1. AgCuZnSiTe2Se2 (space group P1): LDA mh* (harmonic average over directions) 0.219 m_e, ΔE_mix vs. I-4 AgCuZnSiSe4 and I-4 AgCuZnSiTe4 11.21 meV per atom
2. CdZn4S5 (space group R3m): LDA mh* (harmonic average over directions) 0.487 m_e
3. ordered Li0.2K0.4Rb0.4F (space group C2/m): PBEsol (remark: doubtful) mh* (harmonic average over directions) 5.423 m_e
4. NaLiBaSnO4 (space group I-4): LDA mh* (harmonic average over directions) 1.932 m_e
5. Sr2TeF2 (space group I4/mmm): PBEsol mh* (harmonic average over directions) 0.610 m_e, Hill shear modulus 26.38 GPa, E_VRH 67.44 GPa, elastic stiffness constant C11 104.9 GPa, elastic stiffness constant C12 20.04 GPa
6. Cs2Ti2O5 (space group C2/m): WC (remark: doubtful) mh* (harmonic average over directions) 4.022 m_e
7. ZnCd5S2Te4 (space group P3m1): r²SCAN mh* (harmonic average over directions) 0.302 m_e
8. ordered Mg0.625Cd0.125Zn0.25O (space group P4/mmm): LMBJ mh* (harmonic average over directions) 0.727 m_e
9. Li2HgGeS2Te2 (space group C2): optPBE-vdW (remark: doubtful) mh* (harmonic average over directions) 0.416 m_e
10. ordered ZnSe0.125Te0.875 (space group P3m1): r²SCAN mh* (harmonic average over directions) 0.289 m_e
11. TeAsCl (space group P3m1): LDA mh* (harmonic average over directions) 0.739 m_e, Hill shear modulus 21.86 GPa, E_VRH 54.67 GPa, elastic stiffness constant C11 89.11 GPa, elastic stiffness constant C12 22.60 GPa
12. BiSb3Te4S2 (space group Pm): HSE06+D3(BJ) (remark: doubtful: the gap is so narrow that the bands may be inverted) mh* (harmonic average over directions) 0.058 m_e
13. Mg3CdHg2Se2Te4 (space group P1): LDA (remark: doubtful) mh* (harmonic average over directions) 0.208 m_e
14. Rb2Li2SiO4 (space group C2/m): LDA mh* (harmonic average over directions) 1.949 m_e
15. Sr2LaNbO6 (space group I4/m): r²SCAN (remark: doubtful) mh* (harmonic average over directions) 2.421 m_e
16. ordered Cd0.25Zn0.75Se0.75Te0.25 (space group R3m): PBEsol mh* (harmonic average over directions) 0.197 m_e